Simulation summary

monoclinic HfO2 in P21/c, Al on Hf's site next to a vacancy of O, charge 0, spin 1/2, on the O site with 3 Hf at a mean 2.08 Å, about C1 symmetry, nucleus: Hf with 6 O at 2.03 to 2.22 Å, with the most spin by DFT-HSE06 (remark: hardly checked against measurements for such a metal; the orbital term is left out, and may be large; the isotropic part lacks core polarization) → principal ¹⁷⁷Hf hyperfine value (smallest in size) 190 MHz, principal ¹⁷⁷Hf hyperfine value (middle in size) 197 MHz, principal ¹⁷⁷Hf hyperfine value (largest in size) 235 MHz